First-principles data

stibiocolumbite (NbSbO4) by HSE06 hybrid DFT -> theoretical band gap 3.74 eV; vs experiment: band gap = 3.1 eV (powder)